First-principles data

PbMgIn4Al4F30 (P-1)
functional: r2SCAN+rVV10
net magnetic moment: 0.00 μB/atom